Within ωB97M-V/SMD//B3LYP-D4, the second reaction intermediate for cleavage of the Si–N bond in Si(OH)3-NHSiH3 (silicon nitride cluster model) by HF2⁻ in aqueous solution (2 further explicit waters, etchant at 1 mol/L, associative path; at this point: adduct) is found to have a Wiberg bond index (WBI) for the Si-N bond to the departing group of 0.41, a central Si atomic charge (IAO) of 1.89 e, a q_IAO(leaving N) of -0.96 e and a WBI of the newly formed Si–F bond of 0.51.

Within ωB97M-V/SMD//B3LYP-D4, TS2 (Si–N bond cleavage, SiCN model cluster SiF3-NHSi(CH3)3, aqueous HF + H3O⁺ etchant) (3 further explicit waters, etchant at 1 mol/L, its parts already together, associative path; at this point: Si-N breaks) is found to have a Wiberg bond index (WBI) for the Si-N bond to the departing group of 0.06, a central Si atomic charge (IAO) of 2.19 e and a q_IAO(leaving N) of -1.00 e.

the first transition state for NH3-assisted hydrolysis of the Si–N bond in the silicon nitride cluster model Si(NH2)(OH)2-N(SiH3)2 in aqueous solution (3 further explicit waters, etchant at 1 mol/L, associative path; at this point: Si-O forms and H transfer) was studied in ωB97M-V/SMD//B3LYP-D4, where its Wiberg bond index (WBI) for the Si-N bond to the departing group equals 0.68, its central Si atomic charge (IAO) equals 1.77 e, its q_IAO(leaving N) equals -1.33 e and its Wiberg bond index (WBI) for the incipient Si–O bond equals 0.42.

Within ωB97M-V/SMD//B3LYP-D4, the fourth transition state in the aqueous cleavage of the Si-N bond of SiF3-NHSiH3 (a cluster model of silicon nitride) by F⁻ (6 further explicit waters, etchant at 1 mol/L, associative path; at this point: 2 H transfers) is found to have a Wiberg bond index (WBI) for the Si-N bond to the departing group of 0.43, a central Si atomic charge (IAO) of 1.97 e and a q_IAO(leaving N) of -0.94 e.

the first intermediate in the aqueous cleavage of the Si-N bond of Si(NHSiH3)F2-NHSiH3 (a cluster model of silicon nitride) by two HF (3 further explicit waters, etchant at 1 mol/L, its parts already together, associative path; at this point: adduct) was studied in ωB97M-V/SMD//B3LYP-D4, where its Wiberg bond index (WBI) for the Si-N bond to the departing group equals 0.68, its central Si atomic charge (IAO) equals 1.90 e and its q_IAO(leaving N) equals -1.15 e.

Within ωB97M-V/SMD//B3LYP-D4, the first transition state in the aqueous cleavage of the Si-N bond of Si(OSiH3)2(NH2)-NHSiH3 (a cluster model of silicon oxynitride) by OH⁻ with N(CH3)4⁺ (3 further explicit waters, etchant at 1 mol/L, its parts already together, associative path; at this point: Si-O forms) is found to have a Wiberg bond index (WBI) for the Si-N bond to the departing group of 0.77, a central Si atomic charge (IAO) of 1.81 e, a q_IAO(leaving N) of -1.18 e and a Wiberg bond index (WBI) for the incipient Si–O bond of 0.11.

the first TS of Si-N bond scission by the OH⁻ ion in aqueous solution (SiF3-NHSiH3 cluster model of silicon nitride) (no further explicit waters, etchant at 1 mol/L, associative path; at this point: Si-O forms and H transfer) was studied in ωB97M-V/SMD//B3LYP-D4, where its Wiberg bond index (WBI) for the Si-N bond to the departing group equals 0.87, its central Si atomic charge (IAO) equals 2.04 e, its q_IAO(leaving N) equals -1.25 e and its Wiberg bond index (WBI) for the incipient Si–O bond equals 0.10.

Within ωB97M-V/SMD//B3LYP-D4, the third intermediate in the aqueous cleavage of the Si-N bond of Si(OH)3-N(CH3)SiH3 (a cluster model of SiCN) by F⁻ (3 further explicit waters, etchant at 1 mol/L, associative path; at this point: adduct) is found to have a Wiberg bond index (WBI) for the Si-N bond to the departing group of 0.33, a central Si atomic charge (IAO) of 1.86 e, a q_IAO(leaving N) of -0.79 e and a WBI of the newly formed Si–F bond of 0.50.

Within ωB97M-V/SMD//B3LYP-D4, the second transition state in the aqueous cleavage of the Si-N bond of Si(NH2)2-NH in the ring Si(NH2)2NH(SiH2NH)3 (a cluster model of silicon nitride) by HF with H3O⁺ (3 further explicit waters, etchant at 1 mol/L, its parts already together, associative path; at this point: 2 H transfers) is found to have a Wiberg bond index (WBI) for the Si-N bond to the departing group of 0.80, a central Si atomic charge (IAO) of 1.72 e and a q_IAO(leaving N) of -1.17 e.

TS2 of aqueous Si-N scission by H2F3⁻ (silicon nitride modeled as the cluster Si(NH2)3-NH2) (3 further explicit waters, etchant at 1 mol/L, associative path; at this point: 2 H transfers) was studied in ωB97M-V/SMD//B3LYP-D4, where its Wiberg bond index (WBI) for the Si-N bond to the departing group equals 0.83, its central Si atomic charge (IAO) equals 1.77 e and its q_IAO(leaving N) equals -1.04 e.

Within ωB97M-V/SMD//B3LYP-D4, the fifth intermediate in the aqueous cleavage of the Si-N bond of Si(NHSiH3)2F-NHSiH3 (a cluster model of silicon nitride) by HF with H3PO4 (3 further explicit waters, etchant at 1 mol/L, its parts already together, associative path; at this point: adduct) is found to have a Wiberg bond index (WBI) for the Si-N bond to the departing group of 0.49, a central Si atomic charge (IAO) of 1.83 e, a q_IAO(leaving N) of -0.93 e and a WBI of the newly formed Si–O bond of 0.60.

the second transition state in the aqueous cleavage of the Si-N bond of Si(OSiH3)(NH2)2-NHSiH3 (a cluster model of silicon oxynitride) by HF with HCl (3 further explicit waters, etchant at 1 mol/L, its parts already together, associative path; at this point: Si-O forms) was studied in ωB97M-V/SMD//B3LYP-D4, where its Wiberg bond index (WBI) for the Si-N bond to the departing group equals 0.73, its central Si atomic charge (IAO) equals 1.84 e, its q_IAO(leaving N) equals -1.20 e and its Wiberg bond index (WBI) for the incipient Si–O bond equals 0.09.

the second transition state in the aqueous cleavage of the Si-N bond of Si(CH3)3-NHSiH3 (a cluster model of SiCN) by F⁻ with NH4⁺ (3 further explicit waters, etchant at 1 mol/L, its parts already together, associative path; at this point: Si-N breaks) was studied in ωB97M-V/SMD//B3LYP-D4, where its Wiberg bond index (WBI) for the Si-N bond to the departing group equals 0.09, its central Si atomic charge (IAO) equals 1.58 e and its q_IAO(leaving N) equals -1.02 e.

Within ωB97M-V/SMD//B3LYP-D4, transition state 2 of the aqueous SiF3-N(SiH3)2 + HF reaction (Si-N cleavage, silicon nitride cluster model) (6 further explicit waters, etchant at 1 mol/L, associative path; at this point: Si-O forms) is found to have a Wiberg bond index (WBI) for the Si-N bond to the departing group of 0.69, a central Si atomic charge (IAO) of 1.97 e, a q_IAO(leaving N) of -1.32 e and a Wiberg bond index (WBI) for the incipient Si–O bond of 0.10.

Within ωB97M-V/SMD//B3LYP-D4, the fifth transition state in the aqueous cleavage of the Si-N bond of Si(SiH3)2(NH2)-NHSiH3 (a cluster model of silicon-rich nitride) by water (helped by H3PO4) (3 further explicit waters, etchant at 1 mol/L, associative path; at this point: Si-O breaks) is found to have a Wiberg bond index (WBI) for the Si-N bond to the departing group of 0.46, a central Si atomic charge (IAO) of 0.99 e and a q_IAO(leaving N) of -0.92 e.

the reaction intermediate for cleavage of the Si–N bond in Si(OH)3-N(CH3)SiH3 (SiCN cluster model) by H3PO4 in aqueous solution (3 further explicit waters, etchant at 1 mol/L, associative path; at this point: adduct) was studied in ωB97M-V/SMD//B3LYP-D4, where its Wiberg bond index (WBI) for the Si-N bond to the departing group equals 0.38, its central Si atomic charge (IAO) equals 1.85 e and its q_IAO(leaving N) equals -0.79 e.

the first intermediate in the aqueous cleavage of the Si-N bond of Si(NHSiH3)2(NH2)-NH2 (a cluster model of silicon nitride) by two HF (3 further explicit waters, etchant at 1 mol/L, its parts already together, associative path; at this point: adduct) was studied in ωB97M-V/SMD//B3LYP-D4, where its Wiberg bond index (WBI) for the Si-N bond to the departing group equals 0.42, its central Si atomic charge (IAO) equals 1.76 e, its q_IAO(leaving N) equals -0.76 e and its WBI of the newly formed Si–F bond equals 0.46.

the third transition state for Si–N bond cleavage by aqueous HF2⁻ in the silicon nitride cluster model SiF3-N(SiH3)2 (1 further explicit water, etchant at 1 mol/L, associative path; at this point: Si-N breaks) was studied in ωB97M-V/SMD//B3LYP-D4, where its Wiberg bond index (WBI) for the Si-N bond to the departing group equals 0.08, its central Si atomic charge (IAO) equals 2.03 e and its q_IAO(leaving N) equals -1.16 e.

the fourth transition state in the aqueous cleavage of the Si-N bond of Si(NH2)2-NH in the ring Si(NH2)2NH(SiH2NH)3 (a cluster model of silicon nitride) by water (helped by H3PO4) (3 further explicit waters, etchant at 1 mol/L, associative path; at this point: H transfer) was studied in ωB97M-V/SMD//B3LYP-D4, where its Wiberg bond index (WBI) for the Si-N bond to the departing group equals 0.63, its central Si atomic charge (IAO) equals 1.69 e and its q_IAO(leaving N) equals -1.15 e.

Within ωB97M-V/SMD//B3LYP-D4, transition state 2 of the aqueous Si(OH)3-NH2 + HF reaction (Si-N cleavage, silicon nitride cluster model) (1 further explicit water, etchant at 1 mol/L, associative path; at this point: Si-N breaks) is found to have a Wiberg bond index (WBI) for the Si-N bond to the departing group of 0.12, a central Si atomic charge (IAO) of 1.97 e and a q_IAO(leaving N) of -0.85 e.